Computed values

compound & space group & case & theory & remark & surface energy γ [J/m2] & expt. \\
\hline
theta-TaN & P-6m2 & (11-20) surface, 4.4 Å film & r2SCAN & - & 3.5 & - \\
Nb2CN(11-20) surface & P3m1, No. 156 & d_slab = 4.9 Å & PBEsol & - & 1.6 & - \\
B2NP & R3m & (11-20) surface, 8.7 Å film & PBEsol & - & 0.6 & - \\
Cd & Fm-3m & (001) surface, 13.5 Å film & SCAN & doubtful: it includes the strain energy of another functional's geometry & 0.7 & Cd (phase not stated): mean surface energy = 0.675 J/m² (563 to 573 K) \\